Calculated properties

Ge2Si3C3 in Amm2, neutral C vacancy (site 2 of 2), 32-atom cell by r²SCAN → near-Fermi-level density of states (DOS, window half-width ≈ 0.4 eV) 0.140 states/eV per atom
HfZr3Se6Te2 in P3m1 by optB86b-vdW → near-Fermi-level density of states (DOS, window half-width ≈ 0.4 eV) 0.206 states/eV per atom
Sc2Ni2Si in Immm, Ga_Si, with 25% gallium by LDA → near-Fermi-level density of states (DOS, window half-width ≈ 0.4 eV) 0.777 states/eV per atom
cubic perovskite strontium ferrate(IV) by r²SCAN+rVV10 (remark: doubtful) → near-Fermi-level density of states (DOS, window half-width ≈ 0.4 eV) 0.154 states/eV per atom, near-E_F spin polarization 1.75 %
Hf2Ti6C5 in Cm, V_Ti× (site 3 of 4), cell size N_atoms = 26 by optPBE-vdW → near-Fermi-level density of states (DOS, window half-width ≈ 0.4 eV) 0.606 states/eV per atom
Ba2PtPdGa6 in R-3m, V_Pt×, cell size N_atoms = 40 by r²SCAN → near-Fermi-level density of states (DOS, window half-width ≈ 0.4 eV) 0.330 states/eV per atom
Hf2Nb3C5 in C2/m by optB88-vdW → near-Fermi-level density of states (DOS, window half-width ≈ 0.4 eV) 0.298 states/eV per atom
YRuRh2C in Cmmm, Ir_Rh, 1 in every 12 substituted by r²SCAN → near-Fermi-level density of states (DOS, window half-width ≈ 0.4 eV) 0.504 states/eV per atom
Pt3GaO8 in R-3m, Ga_Pt×, cell size N_atoms = 24 by rVV10 → near-Fermi-level density of states (DOS, window half-width ≈ 0.4 eV) 0.698 states/eV per atom
PtPd3Ni4 in I4/mmm by PBEsol → near-Fermi-level density of states (DOS, window half-width ≈ 0.4 eV) 1.512 states/eV per atom, near-E_F spin polarization -48.95 %, highest spin magnetic moment among all atomic sites 0.759 Bohr magnetons
Ta3NbCo12 in P-6m2, neutral Ta vacancy (site 1 of 2), 48-atom cell by PBEsol → near-Fermi-level density of states (DOS, window half-width ≈ 0.4 eV) 1.245 states/eV per atom, near-E_F spin polarization -6.47 %, net spin magnetic moment per cell 7.683 Bohr magnetons, highest spin magnetic moment among all atomic sites 0.925 Bohr magnetons
niobium diselenide (NbSe2) in P6_3/mmc by BEEF-vdW → near-Fermi-level density of states (DOS, window half-width ≈ 0.4 eV) 0.638 states/eV per atom
Mn3FeS6 in R-3, Ni_Mn (site 1 of 2), 1 in every 9 substituted by PBEsol → near-Fermi-level density of states (DOS, window half-width ≈ 0.4 eV) 0.630 states/eV per atom, near-E_F spin polarization -22.82 %, net spin magnetic moment per cell 20.57 Bohr magnetons, highest spin magnetic moment among all atomic sites 2.411 Bohr magnetons
Pt2Si3 in P6_3/mmc, Ga_Si (6-fold site), 1 in every 24 substituted by AM05 → near-Fermi-level density of states (DOS, window half-width ≈ 0.4 eV) 0.292 states/eV per atom
Hf2Se3 in R-3, neutral Hf vacancy (site 1 of 3), 30-atom cell by r²SCAN → near-Fermi-level density of states (DOS, window half-width ≈ 0.4 eV) 0.368 states/eV per atom
Cr2WMoC4 in Pmm2, Mn_Cr (site 2 of 2), 1 in every 8 substituted by BEEF-vdW → near-Fermi-level density of states (DOS, window half-width ≈ 0.4 eV) 0.300 states/eV per atom